| Compound | Symmetry | Theory | Vibrational free energy F_vib at T = 50 K [meV/atom] | Vibrational free energy F_vib at T = 100 K [meV/atom] | Vibrational free energy F_vib at T = 200 K [meV/atom] | Vibrational free energy F_vib at T = 298 K [meV/atom] | Vibrational free energy F_vib at T = 600 K [meV/atom] | Vibrational free energy F_vib at T = 1000 K [meV/atom] |
|---|---|---|---|---|---|---|---|---|
| BaLaCuS3 | Pnma | r²SCAN | 29 | 25 | 4 | -27 | -166 | -411 |
| VCl5 | P-1 | r²SCAN+rVV10 | 36 | 31 | 12 | -18 | -151 | -385 |
| Ti3Zn3C | Fd-3m | r²SCAN | 46 | 44 | 31 | 9 | -99 | -301 |
| delafossite copper scandium oxide | R-3m | r²SCAN | 62 | 60 | 49 | 30 | -63 | -244 |
| Ba3OSe2 | C2/c | r²SCAN+rVV10 | 22 | 15 | -14 | -53 | -218 | -497 |
| BiCrSe3 | P21/m | r²SCAN+rVV10 | 25 | 20 | -3 | -38 | -187 | -445 |
| BaAgScSe3 | P21/m | r²SCAN+rVV10 | 23 | 17 | -8 | -44 | -200 | -466 |
| LaGaIrO6 | P-31c | r²SCAN | 65 | 63 | 52 | 34 | -57 | -234 |
| BaNi2S4 | P21/m | r²SCAN | 42 | 39 | 24 | -1 | -118 | -331 |
| C40 tantalum disilicide | - | r²SCAN | 48 | 47 | 37 | 17 | -83 | -273 |
| YAl7N8 | Cm | r²SCAN | 91 | 90 | 86 | 77 | 18 | -113 |
| NASICON-type silver titanium phosphate | - | r²SCAN | 88 | 86 | 77 | 61 | -19 | -176 |
| yttrium zirconate pyrochlore | - | r²SCAN | 60 | 58 | 48 | 29 | -66 | -247 |
| Sn2SeS3 | Cm | r²SCAN+rVV10 | 35 | 31 | 14 | -14 | -141 | -369 |
| InSnMoO6 | P42nm | r²SCAN+U | 69 | 68 | 60 | 45 | -37 | -201 |
| RbMoBr6 | C2/c | r²SCAN+U+rVV10 | 18 | 9 | -22 | -65 | -241 | -534 |
| SrCaSn2O6 | Pmc21 | r²SCAN | 60 | 59 | 49 | 31 | -61 | -239 |
| RbAg2FeV2O8 | P-3 | r²SCAN+U | 60 | 57 | 43 | 21 | -83 | -278 |
| ZnInON | Pmc21 | r²SCAN | 58 | 56 | 44 | 24 | -75 | -263 |
| Cs2LiVS4 | Fddd | r²SCAN+rVV10 | 37 | 31 | 9 | -24 | -163 | -407 |
| Ba4SrS5 | Immm | r²SCAN+rVV10 | 25 | 20 | -3 | -37 | -186 | -443 |
| Cu2ZnSnS4 (copper zinc tin sulfide) | P-42m | r²SCAN | 36 | 32 | 14 | -14 | -141 | -370 |
| Na2BeGeO4 | P21/c | r²SCAN | 75 | 74 | 66 | 51 | -29 | -190 |
| Sr3N2 (strontium nitride) | R-3 | r²SCAN | 36 | 33 | 16 | -12 | -138 | -364 |
| CaYAuTe3 | P21/m | r²SCAN+rVV10 | 17 | 9 | -22 | -65 | -241 | -534 |
| TlBS3 | P21/c | r²SCAN | 52 | 46 | 26 | -3 | -129 | -352 |
| Hf3Zn3C | Fd-3m | r²SCAN | 36 | 33 | 14 | -14 | -144 | -374 |
| fergusonite yttrium tantalate | C2/c | r²SCAN | 68 | 67 | 58 | 42 | -44 | -212 |
| NaNb3O8 (sodium triniobate) | Pmmn | r²SCAN | 68 | 66 | 57 | 39 | -49 | -222 |
| C2H10Li2N2O8S2 | C2/c | r²SCAN+rVV10 | 193 | 192 | 187 | 177 | 127 | 21 |
| ZnP2S6 | C2/c | r²SCAN | 49 | 46 | 31 | 8 | -104 | -309 |
| Ag2PO4 | I4/mmm | r²SCAN | 69 | 64 | 48 | 25 | -83 | -280 |